DFT results

When orthorhombic ordered Hf0.75Ti0.25N (Pmm2) is calculated with PET-OMAD-S (machine-learned potential), the volume is 10.9 Å³ per atom.
We ran hybrid DFT (HSE06) on tetragonal intermetallic WCo3Al2 (P4/mmm) ((001) in-plane biaxial strain of -0.75%) and found that its volume is 11.4 Å³ per atom.